As<sub>2</sub>Se<sub>3</sub> in non-crystalline form, one N2 molecule, at one cell's lowest site, centred 2.8 Å from the nearest atom of the undisturbed glass, closest contact N to As 3.12 Å / rev-vdW-DF2 on r²SCAN+rVV10 geometries (remark: not checked against measurements; a learned potential made the glass) / ΔE<sub>sol</sub> (free gas → dissolved state, negative if exothermic) -0.10 eV
AlOs (space group Pm-3m, cubic), molybdenum-on-osmium substitution, rich limits set by the pure elements or spontaneous vacancies, ignoring other compounds / PBEsol on r²SCAN geometries (remark: not checked against measurements) / defect formation energy of dissolved Mo, Os-rich chemical potentials, bulk Mo reference 0.81 eV / defect formation energy of dissolved Mo, Al-rich chemical potentials, bulk Mo reference 0.10 eV
dimolybdenum carbide (space group Pbcn, orthorhombic), palladium-on-carbon substitution / r²SCAN (remark: not checked against measurements) / defect formation energy of dissolved Pd, carbon chemical potential from diamond, Pd from its bulk 5.42 eV
Ni3Si (space group Pm-3m), Cd on Ni's site, rich limits set by the pure elements or spontaneous vacancies, ignoring other compounds / RPBE on r²SCAN geometries (remark: not checked against measurements) / defect formation energy of dissolved Cd, Ni-rich chemical potentials, bulk Cd reference 2.04 eV / defect formation energy of dissolved Cd, Si-rich chemical potentials, bulk Cd reference 1.47 eV
nickel interstitial in amorphous Si<sub>2</sub>N<sub>2</sub>O, charge +2, Fermi level at mid-gap, mean over cells' lowest sites / r²SCAN (remark: not checked against measurements; a learned potential made the glass; the guest binds to a flaw of the glass in some cells) / heat of solution relative to bulk Ni 3.64 eV / solution energy (atomic Ni reference) -0.95 eV
an extra Mg atom in amorphous Hf41Si11N48, relaxed from the largest voids, mean over sites / RPBE on r²SCAN geometries (remark: not checked against measurements; a learned potential made the glass) / heat of solution relative to bulk Mg 0.63 eV
iridium monosilicide (space group Pnma, orthorhombic), copper-on-iridium substitution / PBEsol on r²SCAN geometries (remark: not checked against measurements) / Cu impurity formation energy, referenced to bulk Cu and bulk Ir 0.76 eV
ScAl (space group Pm-3m), Cd on Al's site / optB86b-vdW on r²SCAN geometries (remark: not checked against measurements) / Cd impurity formation energy, referenced to bulk Cd and bulk Al 0.34 eV
iridium oxide (space group P4<sub>2</sub>/mnm, tetragonal), C bound to the O vacancy, C next to 3 Ir and 1 O, including the vacancy's formation, C taken from diamond, removed O referred to the pure element / RPBE on rescaled r²SCAN geometries (remark: not checked against measurements) / energy of solution ΔE<sub>sol</sub> (ZPE not included) 2.26 eV
amorphous TiSi2O6, one NO molecule, at one cell's lowest site, centred 2.79 Å from the nearest atom of the undisturbed glass, closest contact N to Ti 2.64 Å / r²SCAN on r²SCAN+rVV10 geometries (remark: not checked against measurements; a learned potential made the glass; the search can miss sites where the gas takes an electron or reacts) / ΔE<sub>sol</sub> (free gas → dissolved state, negative if exothermic) -0.23 eV
diniobium nitride (space group P-31m, trigonal), zirconium-on-niobium substitution, rich limits set by the pure elements or spontaneous vacancies, ignoring other compounds / r²SCAN (remark: not checked against measurements) / defect formation energy of dissolved Zr, Nb-rich chemical potentials, bulk Zr reference -0.57 eV / defect formation energy of dissolved Zr, N-rich chemical potentials, bulk Zr reference -2.15 eV
amorphous GeSe2, one CO2 molecule, at one cell's lowest site, centred 1.73 Å from the nearest atom of the undisturbed glass, closest contact O to Se 3.04 Å / r²SCAN on r²SCAN+rVV10 geometries (remark: not checked against measurements; a learned potential made the glass; counted from a lower form of the glass) / ΔE<sub>sol</sub> (free gas → dissolved state, negative if exothermic) -0.15 eV
HfAl<sub>2</sub>O<sub>5</sub> in non-crystalline form, one Ne atom, at one cell's lowest site, centred 2.43 Å from the nearest atom of the undisturbed glass, closest contact Ne to O 2.54 Å / PBE0-D3(BJ) on r²SCAN+rVV10 geometries (remark: not checked against measurements; a learned potential made the glass) / ΔE<sub>sol</sub> (free gas → dissolved state, negative if exothermic) 0.33 eV
GeS<sub>2</sub> in non-crystalline form, one CO2 molecule, at one cell's lowest site, centred 1.25 Å from the nearest atom of the undisturbed glass, closest contact O to S 3.12 Å / r²SCAN+rVV10 (remark: not checked against measurements; a learned potential made the glass; a structure isn't fully relaxed) / ΔE<sub>sol</sub> (free gas → dissolved state, negative if exothermic) -0.34 eV / zero-point energy correction to the solution energy 0.02 eV
tantalum carbide (space group Fm-3m, cubic), iron-on-carbon substitution, rich limits set by the pure elements or spontaneous vacancies, ignoring other compounds / optB86b-vdW on r²SCAN geometries (remark: not checked against measurements) / defect formation energy of dissolved Fe, Ta-rich chemical potentials, bulk Fe reference 3.09 eV / defect formation energy of dissolved Fe, C-rich chemical potentials, bulk Fe reference 3.69 eV
an extra Sn atom in hydrogenated amorphous carbon (a-C:H) with 36% H, charge +2, Fermi level at mid-gap, mean over cells' lowest sites / r²SCAN (remark: not checked against measurements; the glass is a bond-switching model; charge or spin leaves the guest in some cells) / heat of solution relative to bulk Sn 5.16 eV / solution energy (atomic Sn reference) 2.03 eV